First-principles data

* KBiIrO6 (space group Imm2): HSE06 calculated band gap 1.4 eV
* LiAlSiTe4 (space group No. 82): r2SCAN+rVV10 calculated band gap 1.7 eV
* Ca3PbSe4 (space group No. 139): DD-r2SCANH with spin-orbit coupling calculated band gap 1.4 eV
* Sc2Ru3RhAl4 (space group No. 38): r²SCAN calculated band gap 0.0 eV
* CsCuThSe3 (space group Cmcm): HSE06 calculated band gap 2.6 eV
* SrCaSb (space group No. 139): HSE06 calculated band gap 0.6 eV
* Sb4SiTe7 (space group P-3m1): HSE06 calculated band gap 0.5 eV
* Ni4Co2O5(O2) (space group No. 164): r2SCAN+U calculated band gap 2.0 eV
* Ag2HgGeSe4 (space group No. 82): HSE06 calculated band gap 0.8 eV
* Ca3MgTeSe3 (space group No. 123), start: r²SCAN: GW (G0W0 from r2SCAN) calculated band gap 3.2 eV
* SrMgBe4N4 (space group No. 103): HSE06 calculated band gap 3.1 eV
* K3Na2In4I9 (space group I4/mmm): HSE06 with spin-orbit coupling calculated band gap 1.8 eV
* ZnAlAsS (space group No. 29): HSE06 calculated band gap 3.0 eV
* Si3O3(PO4)2 (space group P-1): HSE06 calculated band gap 7.5 eV
* ReCl3 (rhenium trichloride) (space group No. 11): HSE06 calculated band gap 1.6 eV
* Ga7Ti8IrO28 (space group No. 1): HSE06 calculated band gap 3.2 eV